First-principles data

Hf2TiSiO8 (space group I-4m2) (+2.4% [110] uniaxial strain) was studied in GGA-PBEsol, where its energy difference ΔE with respect to the unstrained lattice equals 3.017 meV atom⁻¹ and its tension-positive uniaxial stress equals 3.615 GPa.

Within PET-OMat-S (machine-learned potential), ordered Sn0.125Si0.875 (space group R3) (-3% biaxial strain parallel to (11-20)) is found to have an energy difference ΔE with respect to the unstrained lattice of 15.98 meV atom⁻¹ and a mean in-plane stress σ∥ (positive = tensile) of -4.483 GPa.